Simulation summary

Within harmonic transition-state theory on RPBE//rev-vdW-DF2, Ta(NH3)I4* decomposition to TaI4* and NH3* over the N-terminated (10-11) facet of epsilon-TaN is found to have a log10 of the forward rate constant in s⁻¹ at 200 °C of 9.9, a log10 of the forward rate constant in s⁻¹ at 300 °C of 10.6, a log10 of the forward rate constant in s⁻¹ at 400 °C of 11.1 and a log10 of the site-normalized backward rate constant in s⁻¹ at unit coverages, 300 °C of 4.8. the reaction Ir(Cp)* → Ir* + (Cp)* on Si-terminated IrSi(011) (axes b < a < c) was studied in harmonic transition-state theory on optB88-vdW//rev-vdW-DF2 (remark: the same calculation in rev-vdW-DF2 missed its lab check on barriers; a much lower path may exist; DFT didn't follow the whole path), where its log10 of the forward rate constant in s⁻¹ at 200 °C equals -6.3, its log10 of the forward rate constant in s⁻¹ at 300 °C equals -3.2, its log10 of the forward rate constant in s⁻¹ at 400 °C equals -0.9 and its log10 of the site-normalized backward rate constant in s⁻¹ at unit coverages, 300 °C equals 8.0. the reaction CCC* → C2* + C* on Si-terminated Mo3Si(110) was studied in harmonic transition-state theory on RPBE//rev-vdW-DF2, where its log10 of the forward rate constant in s⁻¹ at 200 °C equals 2.5, its log10 of the forward rate constant in s⁻¹ at 300 °C equals 4.4, its log10 of the forward rate constant in s⁻¹ at 400 °C equals 5.8 and its log10 of the site-normalized backward rate constant in s⁻¹ at unit coverages, 300 °C equals 6.4. the dissociation of adsorbed AlI3 into adsorbed AlI2 and I on the Al/Sc-terminated Al3Sc(111) surface was studied in harmonic transition-state theory on RPBE//rev-vdW-DF2, where its log10 of the forward rate constant in s⁻¹ at 200 °C equals 10.9, its log10 of the forward rate constant in s⁻¹ at 300 °C equals 11.1, its log10 of the forward rate constant in s⁻¹ at 400 °C equals 11.3, its log10 of the site-normalized backward rate constant in s⁻¹ at unit coverages, 300 °C equals 10.4 and its log10 of the reactive sticking coefficient at 300 °C equals 0.0. Within harmonic transition-state theory on RPBE//rev-vdW-DF2, the step from cyclo[C(C(CH)(CH3))CHCHC(CH3)CHCH]* and O* (initial state) to cyclo[C(C(CH)(CH3))CHCHC(CH2)CHCH]* and OH* (final state) on the Ru(10-11) facet is found to have a log10(k_f/s⁻¹) at 200 °C, per site at unit coverages of -0.3, a log10(k_f/s⁻¹) at 300 °C, per site at unit coverages of 2.0, a log10(k_f/s⁻¹) at 400 °C, per site at unit coverages of 3.6 and a log10 of the site-normalized backward rate constant in s⁻¹ at unit coverages, 300 °C of 4.2. Br atom transfer from adsorbed SiBr2Cl2 to the Si-terminated TaSi2(10-12) surface, leaving SiBrCl2* was studied in harmonic transition-state theory on optB88-vdW//rev-vdW-DF2 (remark: the same calculation in rev-vdW-DF2 missed its lab check on barriers), where its log10 of the forward rate constant in s⁻¹ at 200 °C equals 8.3, its log10 of the forward rate constant in s⁻¹ at 300 °C equals 9.1, its log10 of the forward rate constant in s⁻¹ at 400 °C equals 9.6, its log10 of the site-normalized backward rate constant in s⁻¹ at unit coverages, 300 °C equals -1.5 and its log10 of the reactive sticking coefficient at 300 °C equals -3.1. the reaction Mo(NH)Br* → MoNBr* + H* on Mo/N-terminated β-Mo2N(001) was studied in harmonic transition-state theory on r2SCAN+rVV10//rev-vdW-DF2 (remark: the same calculation in rev-vdW-DF2 missed its lab check on barriers), where its log10 of the forward rate constant in s⁻¹ at 200 °C equals 2.9, its log10 of the forward rate constant in s⁻¹ at 300 °C equals 4.7, its log10 of the forward rate constant in s⁻¹ at 400 °C equals 5.9 and its log10 of the site-normalized backward rate constant in s⁻¹ at unit coverages, 300 °C equals 3.4. the surface reaction Mo(CH2CHCHCH2)2_ads → Mo(CH2CHCHCH2)_ads + CH2CHCHCH2_ads over Mo(110) was studied in harmonic transition-state theory on optB88-vdW//rev-vdW-DF2 (remark: the same calculation in rev-vdW-DF2 missed its lab check on barriers; the barrier may be too low, as DFT didn't follow the whole path; the barrier may be far too high, as the path may not begin at the reactant's lowest pose), where its log10 of the forward rate constant in s⁻¹ at 200 °C equals 1.7, its log10 of the forward rate constant in s⁻¹ at 300 °C equals 3.7, its log10 of the forward rate constant in s⁻¹ at 400 °C equals 5.1 and its log10 of the site-normalized backward rate constant in s⁻¹ at unit coverages, 300 °C equals 3.2.